{"compound": "Σ13(134) grain boundary in Ir with C at interstitial site 3, F at the roomy substitutional site and N at the tight substitutional site", "method": "r2SCAN (our DFT code, on a learned potential's structure, coarse mesh, relaxed ang: 6.5)", "segregation energy normalised per defect [eV]": -0.74, "grain boundary formation energy [J/m²]": 0.93}
{"compound": "Σ5(310) molybdenum grain boundary with co-segregated interstitial sulfur (site 1) and interstitial oxygen (site 2)", "method": "r²SCAN", "segregation energy normalised per defect [eV]": -2.38, "excess volume V_ex [Å]": 1.19}
{"compound": "a (10-11) grain boundary in Ru with S in hole 2", "method": "LDA (VASP, on a learned potential's structure, mesh ang: 32)", "segregation energy normalised per defect [eV]": -1.17, "grain boundary formation energy [J/m²]": -0.8}
{"compound": "Mo Σ3(111) GB with two S interstitials (sites 1 and 3)", "method": "r2SCAN (our DFT code, on a learned potential's structure, coarse mesh)", "segregation energy normalised per defect [eV]": -2.23}